First-principles data

## F-43m InP(110) with a P63/mmc Zr(10-11) overlayer
r²SCAN+rVV10 results
remark: this method failed a lab check: work of separation
W_sep: 3.08 J/m2

## P-4m2 CdZnTe2(112) [zincblende (110)] on I-42d AgAlSe2(101)
r²SCAN+rVV10 results
W_sep: 0.514 J/m2
shortest nearest-neighbor distance across the interface: 2.46 Å
interface dipole Δ: -0.268 eV

## Cmcm YSi(010) on Pm-3m ScPd3(110)
r²SCAN+rVV10 results
W_sep: 3.59 J/m2
shortest nearest-neighbor distance across the interface: 2.41 Å
contact potential difference (CPD): -2.08 eV

## P63/mmc MoSe2(0001) with a Fm-3m Pt(111) overlayer
r²SCAN+rVV10 results
remark: this method failed a lab check: work of separation
W_sep: 1.18 J/m2

## I41/amd ZrSiO4(100) with a Fm-3m PbS(110) overlayer
r²SCAN+rVV10 results
W_sep: 0.922 J/m2
shortest nearest-neighbor distance across the interface: 2.29 Å
interface dipole Δ: -0.886 eV

## Pnnm RuSb2(010) with a P-3m1 Ag2BaS2(10-11) overlayer
r²SCAN+rVV10 results
W_sep: 0.485 J/m2
shortest nearest-neighbor distance across the interface: 2.44 Å
interface dipole Δ: -0.842 eV

## Fm-3m Mg2Si(111) with a R-3m Sr3P2O8(0001) overlayer
r²SCAN+rVV10 results
W_sep: 0.627 J/m2
shortest nearest-neighbor distance across the interface: 2.14 Å
interface dipole Δ: -2.27 eV

## R-3m KLaO2(10-14) with a Pnma Ni2Ge(100) overlayer
r²SCAN+rVV10 results
remark: this method failed a lab check: work of separation
W_sep: 1.32 J/m2